Q: What does DFT-PBEsol give for Se substituting for Cl in ZnN4H8Cl2 (C2/m) (1 in 6)?
A: The cell spin magnetic moment is 1 μB and the maximum site-projected spin moment is 0.464 μB.